Computed values

crystal, symmetry, system, method, average N–Sc bond length over 4 bonds to the defect N [Å]
cubic Sc2O3, "Ia-3, No. 206", "nitrogen–vacancy defect pair (N_O–V_O), C1-symmetric defect with net charge -1", PBEsol at r2SCAN's lattice, 2.069